BaAl2Ge2O8 (space group #147) | GGA-PBEsol | shear modulus (Hill average): 30.82 GPa | Young's modulus (Hill average): 82.21 GPa | elastic constant C11: 142.6 GPa | elastic constant C12: 72.20 GPa | elastic constant C13: 53.23 GPa
Pd2Cl5F3 (space group #8) | PET-MAD-S 1.6 (machine-learned potential) | shear modulus (Hill average): 15.77 GPa | Young's modulus (Hill average): 40.86 GPa | highest zone-centre vibration of the computed cell: 610.0 cm⁻¹ | energy of mixing from PdF4 and PdCl4 in the I41md structure: 15.86 meV/atom | Poisson's ratio (Hill average): 0.296 | longitudinal speed of sound in a polycrystal: 3.755 km/s
LuAu4In (space group #65) | PET-OMat-S (machine-learned potential) | shear modulus (Hill average): 29.89 GPa | Young's modulus (Hill average): 81.84 GPa | Poisson's ratio (Hill average): 0.369 | longitudinal speed of sound in a polycrystal: 3.080 km/s | transverse speed of sound in a polycrystal: 1.404 km/s | elastic Debye temperature: 174.6 K
Ti2Se3 (space group #167) | PET-OMat-S (machine-learned potential) | shear modulus (Hill average): 47.73 GPa | Young's modulus (Hill average): 118.1 GPa | elastic constant C11: 116.8 GPa | elastic constant C12: 40.79 GPa | elastic constant C13: 57.05 GPa | elastic constant C33: 136.9 GPa
ZrNH (space group F-43m) | GGA-PBEsol | shear modulus (Hill average): 103.4 GPa | Young's modulus (Hill average): 265.4 GPa | elastic constant C11: 349.4 GPa | elastic constant C12: 130.8 GPa | elastic constant C44: 99.69 GPa
BaBi (space group #187) | GGA-PBEsol | shear modulus (Hill average): 13.50 GPa | Young's modulus (Hill average): 34.98 GPa | elastic constant C11: 44.95 GPa | elastic constant C12: 27.86 GPa | elastic constant C13: 14.05 GPa | elastic constant C33: 54.80 GPa
Mn4Fe3Ni (space group #42) | MACE-MPA-0 (machine-learned potential) | shear modulus (Hill average): 93.30 GPa | Young's modulus (Hill average): 241.0 GPa | highest zone-centre vibration of the computed cell: 238.2 cm⁻¹ | energy of mixing from MnFe and MnNi in the Pmmn structure: 15.88 meV/atom | Poisson's ratio (Hill average): 0.291 | longitudinal speed of sound in a polycrystal: 6.044 km/s
In3Al2AsN2P2 (space group Cm) | PET-OMAD-S (machine-learned potential) | shear modulus (Hill average): 40.63 GPa | Young's modulus (Hill average): 106.1 GPa | highest zone-centre vibration of the computed cell: 681.5 cm⁻¹ | energy of mixing from In3Al2N3P2 and In3Al2As3P2 in the Cm structure: 58.23 meV/atom | Poisson's ratio (Hill average): 0.305 | Vickers hardness (empirical estimate): 6.136 GPa
Sr2Ag4AlPbGe2 (space group #5) | PET-MAD-S 1.6 (machine-learned potential) | shear modulus (Hill average): 28.67 GPa | Young's modulus (Hill average): 73.62 GPa | highest zone-centre vibration of the computed cell: 265.1 cm⁻¹ | energy of mixing from SrAg2PbGe and SrAg2AlGe in the Imm2 structure: -10.75 meV/atom | Poisson's ratio (Hill average): 0.284 | longitudinal speed of sound in a polycrystal: 3.656 km/s
V6WO12 (space group #148) | PET-OMat-S (machine-learned potential) | shear modulus (Hill average): 75.62 GPa | Young's modulus (Hill average): 199.1 GPa | elastic constant C11: 278.8 GPa | elastic constant C12: 146.7 GPa | elastic constant C13: 112.2 GPa | elastic constant C33: 325.8 GPa
Sr3BiBr3 (space group #221) | PET-MAD-S 1.6 (machine-learned potential) | shear modulus (Hill average): 17.64 GPa | Young's modulus (Hill average): 43.63 GPa | elastic constant C11: 68.04 GPa | elastic constant C12: 7.41 GPa | elastic constant C44: 12.08 GPa | Poisson's ratio (Hill average): 0.237
In3GaAlSb5 (space group #160) | PET-OMAD-S (machine-learned potential) | shear modulus (Hill average): 21.90 GPa | Young's modulus (Hill average): 56.39 GPa | elastic constant C11: 76.45 GPa | elastic constant C12: 27.82 GPa | elastic constant C13: 26.78 GPa | elastic constant C33: 82.73 GPa
CdMg7S5Se3 (space group P3m1) | PET-OMat-S (machine-learned potential) | shear modulus (Hill average): 16.74 GPa | Young's modulus (Hill average): 45.18 GPa | elastic constant C11: 74.18 GPa | elastic constant C12: 41.86 GPa | elastic constant C13: 34.20 GPa | elastic constant C33: 81.74 GPa
Ga2Y3N5 (space group #160) | MACE-MPA-0 (machine-learned potential) | shear modulus (Hill average): 24.61 GPa | Young's modulus (Hill average): 68.17 GPa | elastic constant C11: 143.4 GPa | elastic constant C12: 75.43 GPa | elastic constant C13: 72.15 GPa | elastic constant C33: 165.4 GPa
GaB2NP2 (space group #156) | PET-OMAD-S (machine-learned potential) | shear modulus (Hill average): 116.4 GPa | Young's modulus (Hill average): 281.2 GPa | elastic constant C11: 330.0 GPa | elastic constant C12: 76.29 GPa | elastic constant C13: 62.74 GPa | elastic constant C33: 380.0 GPa
InB5P6 (space group R3) | PET-OMat-S (machine-learned potential) | shear modulus (Hill average): 102.0 GPa | Young's modulus (Hill average): 241.3 GPa | elastic constant C11: 267.3 GPa | elastic constant C12: 75.04 GPa | elastic constant C13: 36.18 GPa | elastic constant C33: 311.4 GPa
LaGaTe2 (space group #26) | PET-OMat-S (machine-learned potential) | shear modulus (Hill average): 28.65 GPa | Young's modulus (Hill average): 71.23 GPa | highest zone-centre vibration of the computed cell: 177.6 cm⁻¹ | Poisson's ratio (Hill average): 0.243 | longitudinal speed of sound in a polycrystal: 3.618 km/s | transverse speed of sound in a polycrystal: 2.108 km/s
Rb4Na2PAs (space group #187) | PET-MAD-S 1.6 (machine-learned potential) | shear modulus (Hill average): 9.91 GPa | Young's modulus (Hill average): 24.33 GPa | elastic constant C11: 31.84 GPa | elastic constant C12: 10.29 GPa | elastic constant C13: 8.73 GPa | elastic constant C33: 19.04 GPa
LiAgAsCl6 (space group #5) | GGA-PBEsol | shear modulus (Hill average): 6.80 GPa | Young's modulus (Hill average): 17.01 GPa | Poisson's ratio (Hill average): 0.251 | longitudinal speed of sound in a polycrystal: 2.619 km/s | transverse speed of sound in a polycrystal: 1.510 km/s | elastic Debye temperature: 170.9 K
Nb11Fe (space group #71) | SevenNet-0 (machine-learned potential) | shear modulus (Hill average): 14.95 GPa | Young's modulus (Hill average): 43.62 GPa | Poisson's ratio (Hill average): 0.459 | longitudinal speed of sound in a polycrystal: 4.856 km/s | transverse speed of sound in a polycrystal: 1.333 km/s | elastic Debye temperature: 173.6 K
MgBe2ZnSe4 (space group P-42m) | PET-OMat-S (machine-learned potential) | shear modulus (Hill average): 30.73 GPa | Young's modulus (Hill average): 78.70 GPa | elastic constant C11: 85.87 GPa | elastic constant C12: 43.72 GPa | elastic constant C13: 45.66 GPa | elastic constant C33: 96.80 GPa
Rb3InH6 (space group #225) | PET-OMat-S (machine-learned potential) | shear modulus (Hill average): 7.85 GPa | Young's modulus (Hill average): 20.81 GPa | elastic constant C11: 35.39 GPa | elastic constant C12: 11.95 GPa | elastic constant C44: 5.98 GPa | Poisson's ratio (Hill average): 0.325
In3Al4P4As3 (space group R3m) | PET-OMat-S (machine-learned potential) | shear modulus (Hill average): 35.56 GPa | Young's modulus (Hill average): 90.18 GPa | elastic constant C11: 117.6 GPa | elastic constant C12: 41.14 GPa | elastic constant C13: 33.85 GPa | elastic constant C33: 130.9 GPa
YScAu2O6 (space group P2/m) | SevenNet-0 (machine-learned potential) | shear modulus (Hill average): 35.62 GPa | Young's modulus (Hill average): 96.89 GPa | Poisson's ratio (Hill average): 0.360 | longitudinal speed of sound in a polycrystal: 4.712 km/s | transverse speed of sound in a polycrystal: 2.204 km/s | elastic Debye temperature: 305.6 K
K4Cu4Se3S (space group #44) | GGA-PBEsol | shear modulus (Hill average): 25.73 GPa | Young's modulus (Hill average): 64.05 GPa | highest zone-centre vibration of the computed cell: 285.4 cm⁻¹ | energy of mixing from KCuSe and KCuS in the P63/mmc structure: 4.226 meV/atom | Poisson's ratio (Hill average): 0.245 | longitudinal speed of sound in a polycrystal: 4.309 km/s
BeAg2SnS4 (space group I-42m) | GGA-PBEsol | shear modulus (Hill average): 22.31 GPa | Young's modulus (Hill average): 60.52 GPa | elastic constant C11: 82.66 GPa | elastic constant C12: 60.68 GPa | elastic constant C13: 61.19 GPa
Zn5NiO6 (space group #12) | GGA-PBEsol | shear modulus (Hill average): 69.52 GPa | Young's modulus (Hill average): 186.1 GPa | largest spin moment on one atom: 1.530 μB | Poisson's ratio (Hill average): 0.338 | longitudinal speed of sound in a polycrystal: 6.387 km/s | transverse speed of sound in a polycrystal: 3.158 km/s
MgTiF6 (space group #225) | GGA-PBEsol | shear modulus (Hill average): 41.07 GPa | Young's modulus (Hill average): 105.4 GPa | elastic constant C11: 198.0 GPa | elastic constant C12: 22.14 GPa | elastic constant C44: 23.29 GPa
Sc2Se3 (space group #166) | PET-OMat-S+D3(BJ) (machine-learned potential) | shear modulus (Hill average): 23.66 GPa | Young's modulus (Hill average): 58.98 GPa | elastic constant C11: 97.86 GPa | elastic constant C12: 25.25 GPa | elastic constant C13: 16.38 GPa | elastic constant C33: 53.94 GPa
ScInAl2N4 (space group #10) | GGA-PBEsol | shear modulus (Hill average): 146.5 GPa | Young's modulus (Hill average): 360.6 GPa | Poisson's ratio (Hill average): 0.231 | longitudinal speed of sound in a polycrystal: 8.681 km/s | transverse speed of sound in a polycrystal: 5.137 km/s
BaTa2F6 (space group P-31m) | SevenNet-l3i5 (machine-learned potential) | shear modulus (Hill average): 26.10 GPa | Young's modulus (Hill average): 71.58 GPa | elastic constant C11: 156.8 GPa | elastic constant C12: 104.5 GPa | elastic constant C13: 60.43 GPa | elastic constant C33: 106.8 GPa
Mo3WSe12 (space group R-3) | GGA-PBEsol | shear modulus (Hill average): 63.85 GPa | Young's modulus (Hill average): 156.1 GPa | highest zone-centre vibration of the computed cell: 268.0 cm⁻¹ | energy of mixing from WSe3 and MoSe3 in the Im-3 structure: 0.221 meV/atom | Poisson's ratio (Hill average): 0.223 | longitudinal speed of sound in a polycrystal: 5.093 km/s